Calculated properties

LDA gives ordered In0.5Ga0.5AlO3 (Cm) (remark: doubtful: the cell and its end members may not have kept one structure) a formation energy referenced to the Cm phases of GaAlO3 and InAlO3 of -20.91 meV atom⁻¹.